DFT results

gas-phase formation of SiF2(CH3)2 and CH4 from SiF(CH3)3 and HF by protonolysis by PBE0-D3(BJ)//ωB97X-D3(BJ) (remark: the same calculation in ωB97M-V missed its lab check on activation energies) → activation enthalpy at 298 K relative to the separated reactants on the singlet surface 114.9 kJ/mol
gas-phase abstraction TaH3Cp2 + CH3 → TaH2Cp2 + CH4 by r2SCAN-D4//ωB97X-D3(BJ) (remark: the same calculation in ωB97M-V missed its lab check on activation energies; strong spin-orbit coupling is left out) → activation enthalpy ΔH‡ at 298 K for the doublet pathway from isolated reactants 0.5 kJ/mol
the gas-phase protolysis SiCl2I2 + HI → SiClI3 + HCl by PBE0-D3(BJ)//ωB97X-D3(BJ) (remark: the same calculation in ωB97M-V missed its lab check on activation energies) → activation enthalpy at 298 K relative to the separated reactants on the singlet surface 149.4 kJ/mol
vapor-phase conversion of MoI4 to Mo(CH3N(CH3)NH)I3 by protonolysis with (CH3)2NNH2 (byproduct HI) by ωB97M-V//ωB97X-D3(BJ) (remark: this method missed its lab check on activation energies) → TS enthalpy relative to isolated reactants (triplet surface, T = 298 K) -5.1 kJ/mol